S$_{3}$SeSnZr (space group P3m1), +1.5% uniaxial strain along [1-100] | GLLB-SC (remark: doubtful) | effective mass of electrons: 0.49 m₀
ScRu2 (space group P63/mmc), +2.25% biaxial strain in the (10-10) plane | DFT-r2SCAN | volume per atom: 16.5 Å³ per atom
FeCr$_{2}$O$_{4}$ (iron chromite) (space group Fd$\bar{3}$m), +2% biaxial strain in the (001) plane, other dimensions held | DFT-PBEsol | maximum local spin moment: 3.086 μ_B | total energy per atom referenced to zero strain: 10.55 meV atom⁻¹ | direction-averaged in-plane stress σ$_{ip}$ (positive for tension): 7.926 GPa
ordered GaTe$_{0.75}$S$_{0.25}$ (space group P3m1), -1% biaxial strain in the (0001) plane | PBE+D3(BJ) | calculated E$_{gap}$: 0.48 eV
PbGe3Se2Te2 (space group C2/m) | MACE-MPA-0 (machine-learned potential) (remark: without LO-TO splitting) | highest-frequency Γ mode without LO–TO splitting: 157 cm⁻¹
ordered MgSe$_{0.75}$S$_{0.25}$ (space group Pm$\bar{3}$m), +1.2% shear strain between [001] and [110] | GW (G0W0 from PBE) | calculated minimum direct energy gap: 2.916 eV
ScSb5O12 (space group R-3m) | MACE-MPA-0 (machine-learned potential) (remark: without LO-TO splitting) | highest-frequency Γ mode without LO–TO splitting: 776 cm⁻¹
C$_{2}$SiTi (space group P6$_{3}$mc) | SevenNet-0 (machine-learned potential) | c$_{44}$: 45.20 GPa | Poisson's ratio ν$_{H}$ in the Hill approximation: 0.345 | speed of sound (longitudinal, polycrystalline): 8.804 km s⁻¹ | v$_{t}$ (polycrystal): 4.282 km s⁻¹ | Debye temperature Θ$_{D}$ from the average sound velocity: 629.9 K
HfSSe (space group C2/m) | DFT (LDA) (remark: doubtful: it includes the strain energy of another functional's geometry) | formation energy per atom: -1.51 eV per atom
beta-AsLiSe$_{2}$ | DFT-r2SCAN | lattice parameter a: 12.47 Å | cell parameter along the b axis: 5.583 Å | unit cell dimension c: 5.631 Å | ρ$_{calc}$: 4.413 g/cc | nearest-neighbor distance averaged over all atoms: 2.477 Å | lattice angle β of the conventional cell: 112.9 deg
Hf$_{3}$Se$_{8}$Sn (space group C2/m) | PET-MAD-S 1.6 (machine-learned potential) | formation energy per atom: -1.11 eV per atom
BiK$_{2}$NbO$_{6}$ (space group Fm$\bar{3}$m) | SevenNet-l3i5 (machine-learned potential) (remark: without LO-TO splitting) | highest-frequency Γ mode without LO–TO splitting: 772 cm⁻¹